DFT results

crystal; case; functional; remark; result
free-standing (101) slab of tetragonal (P42/nmc) Hf0.5Zr0.5O2 with 8 cation layers; indexed on a 3.6 × 3.6 × 5.2 Å cell, Hf and Zr in alternate planes, in-plane lattice relaxed, with areas as cut, bare; r2SCAN+rVV10; not checked against measurements; "average Bader charge on the cations of cation plane 1, counting from the surface of higher vacuum energy 2.68 e; average Bader charge on the cations of cation plane 2, counting from the surface of higher vacuum energy 2.69 e; average Bader charge on the cations of cation plane 3, counting from the surface of higher vacuum energy 2.68 e; average Bader charge on the cations of cation plane 4, counting from the surface of higher vacuum energy 2.68 e; average Bader charge on the cations of cation plane 5, counting from the surface of higher vacuum energy 2.68 e; average Bader charge on the cations of cation plane 6, counting from the surface of higher vacuum energy 2.68 e"
free-standing (101) slab of tetragonal (P42/nmc) ZrO2 with 5 cation layers; surface cell repeated 1 by 2, nothing adsorbed, indexed using cell edges of 3.6, 3.6 and 5.2 Å; r2SCAN+rVV10; not checked against measurements; "mean Bader charge of the cations in cation layer 1, counted inward from the surface and averaged over the two faces 2.66 e; mean Bader charge of the cations in cation layer 2, counted inward from the surface and averaged over the two faces 2.69 e; mean Bader charge of the cations in cation layer 3, counted inward from the surface and averaged over the two faces 2.69 e"
a free-standing (101) film of 5 cation layers cut from tetragonal (P42/nmc) HfO2; indexed on a 3.6 × 3.6 × 5.2 Å cell, with 1 H2O taken up on each face per 45 Å² cell; r2SCAN+rVV10; not checked against measurements; "mean Bader charge of the cations in cation layer 1, counted inward from the surface and averaged over the two faces 2.66 e; mean Bader charge of the cations in cation layer 2, counted inward from the surface and averaged over the two faces 2.68 e; mean Bader charge of the cations in cation layer 3, counted inward from the surface and averaged over the two faces 2.68 e"
unsupported (0001) slab of corundum-type α-Ga2O3 (space group R-3c) containing 4 cation layers; clean slab, indexed to a 5.0 × 5.0 × 13.4 Å bulk cell; r2SCAN+rVV10; not checked against measurements; "mean Bader charge of the cations in cation layer 1, counted inward from the surface and averaged over the two faces 1.91 e; mean Bader charge of the cations in cation layer 2, counted inward from the surface and averaged over the two faces 1.97 e"
(001)-cut slab of alpha-PbO2-type TiO2 (Pbcn) with 7 cationic layers and vacuum on both sides; clean slab, indexed to a 4.5 × 5.5 × 4.9 Å bulk cell; r2SCAN+rVV10; not checked against measurements; "mean Bader charge of the cations in cation layer 1, counted inward from the surface and averaged over the two faces 2.29 e; mean Bader charge of the cations in cation layer 2, counted inward from the surface and averaged over the two faces 2.35 e; mean Bader charge of the cations in cation layer 3, counted inward from the surface and averaged over the two faces 2.35 e; mean Bader charge of the cations in cation layer 4, counted inward from the surface and averaged over the two faces 2.36 e"
a free-standing (100) film of 8 cation layers cut from θ (C2/m) Al2O3; indexed on a 11.8 × 2.9 × 5.6 Å cell, bare; r2SCAN+rVV10; not checked against measurements; "mean Bader charge of the cations in cation layer 1, counted inward from the surface and averaged over the two faces 2.50 e; mean Bader charge of the cations in cation layer 2, counted inward from the surface and averaged over the two faces 2.51 e; mean Bader charge of the cations in cation layer 3, counted inward from the surface and averaged over the two faces 2.50 e; mean Bader charge of the cations in cation layer 4, counted inward from the surface and averaged over the two faces 2.50 e"
a free-standing (110) film of 7 cation layers cut from rock salt (Fm-3m) ZnO; bare; r2SCAN+rVV10; "not checked against measurements; it may have no barrier to the lower form; only metastable"; "mean Bader charge of the cations in cation layer 1, counted inward from the surface and averaged over the two faces 1.23 e; mean Bader charge of the cations in cation layer 2, counted inward from the surface and averaged over the two faces 1.30 e; mean Bader charge of the cations in cation layer 3, counted inward from the surface and averaged over the two faces 1.33 e; mean Bader charge of the cations in cation layer 4, counted inward from the surface and averaged over the two faces 1.31 e"